Calculated properties

Ni(001) on HfO2(101) (tetragonal zirconia structure) by r2SCAN+rVV10 with HSE06 band edges => electron barrier 2.45 eV; vs lab value: Ni on HfO2: Schottky barrier for electrons = 3.4 eV (ALD film on (100) Si, internal photoemission)